* Ga3AsSb2 (I-4m2), (100) face, 10.6 Å slab: SCAN (remark: doubtful: it includes the strain energy of another functional's geometry) surface energy σ 0.6 J/m2